The point defect Nb_Hf in CaHfIr (space group P4/nmm) (1 in 8) was studied in DFT-LDA (remark: doubtful: it includes the strain energy of another functional's geometry), where its substitution energy E_sub equals 0.87 eV.
The point defect v_Ga⁰ in MgPt2Ga (space group I4/mmm) (32-atom cell, from the pure elements) was studied in optB88-vdW (remark: doubtful: it includes the strain energy of another functional's geometry), where its E_form equals 0.89 eV.
The point defect W_Ir in A15 Cr3Ir (1 in 8) was studied in DFT (PBEsol), where its substitution energy E_sub equals 0.81 eV.
Within r²SCAN+rVV10, the point defect Hf_Zr in 1T-zirconium ditelluride (space group P-3m1) (1 in 9) (remark: doubtful: it includes the strain energy of another functional's geometry) is found to have a substitution energy E_sub of 0.24 eV.
The point defect v_Se⁰ (next to 2 Cu and 2 Ge) in copper germanium selenide (space group P31m) (36-atom cell, from the pure elements) was studied in DFT (PBEsol), where its E_form equals 0.67 eV.
Within hybrid DFT (HSE06), SnGe2SiSe8 (space group P2) is found to have an a of 6.030 Å, a cell parameter along the b axis of 9.657 Å, a c of 6.046 Å, a crystal density of 4.357 g/cm³, an average nearest-neighbor distance of 2.344 Å and an interaxial angle β in the conventional cell of 90.08 degrees.
Within BEEF-vdW, the (11-20) facet of Nb4InC2Bi (space group P-6m2) (8.1 Å film) (remark: doubtful: it includes the strain energy of another functional's geometry) is found to have a surface energy σ of 1.83 J m-2.
Sr2Au3Ga4Sb (space group C222) was studied in hybrid DFT (HSE06), where its density of states within about 0.4 eV of the Fermi energy equals 0.326 states/eV per atom.
Within DFT (PBEsol), SrPdO3 (space group Cmcm) is found to have a B_0 of 150 GPa.
Cu2HgSiTe2S2 (space group Fmm2) was studied in vdW-DF2, where its E_f equals -0.23 eV/atom.
Within DFT (r2SCAN), the point defect Fe_Co (site 1 of 2) in Sc5Co4Ni (space group P4/mmm) (1 in 16) is found to have an a of 3.142 Å, a c of 15.76 Å, a ⟨d⟩ from the doped site to its 8 NNs of 2.743 Å and a relative variation of the volume per atom of 0.398 %.
The (100) surface of RbMgSb (space group P4/nmm) (12.1 Å film) was studied in hybrid DFT (HSE06), where its E_vac − E_CBM equals 2.41 eV.
Within DFT (r2SCAN), the (100) facet of α-sodium monouranate (14.2 Å film) is found to have an ionization potential (IP) of 5.97 eV.
A free-standing 2D crystal of NbMo4SSe9 (space group Cm) (1 layer) was studied in r²SCAN+D3(BJ), where its cleavage energy equals 0.50 J m-2.
InGa (space group Cmmm) was studied in DFT-LDA, where its theoretical E_g equals 0.00 eV.
Nb5Si3 (space group Fmmm) was studied in hybrid DFT (HSE06), where its density of states within about 0.4 eV of the Fermi energy equals 0.320 states/eV per atom.
Sb substituting for Bi (7-fold site) in Bi2OSF2 (space group Pmc21) (1 in 8) was studied in r²SCAN+D3(BJ) (remark: doubtful), where its relative variation of the volume per atom equals 0.653 %.
Mg4ZnNi3O8 (space group P-6m2) was studied in DFT (PBEsol) (remark: doubtful), where its average volume per atom equals 10.7 Å^3/atom.
The (110) facet of HfWO4 (space group I41md) (4.8 Å film) was studied in DFT (PBEsol), where its surface energy σ equals 1.48 J m-2.
Within BEEF-vdW, the (100) facet of Na2InGaSe4 (space group I-4) (16.8 Å film) is found to have an ionization potential (IP) of 5.74 eV.
Within DFT (r2SCAN), the (001) facet of MgHf2S4 (space group C2/m) (11.0 Å film) is found to have an average nearest-neighbor distance of 2.442 Å, a film thickness t from the outermost nuclear positions of 10.54 Å and a smallest interatomic separation of 2.290 Å.
Within HSEsol, the (100) facet of BaSrCrO4 (space group P21/m) (11.1 Å film) is found to have a theoretical E_g of 2.59 eV.
Within DFT-LDA, a sheet of HfSeTe (space group P-3m1) (1 layer) is found to have a theoretical E_g of 0.00 eV.
The point defect v_Ge⁰ (site 9 of 9) in Sn7Ge9 (space group P3m1) (48-atom cell, Ge-rich) was studied in r²SCAN+D3(BJ)-ATM (remark: doubtful: it includes the strain energy of another functional's geometry), where its E_form equals 1.65 eV.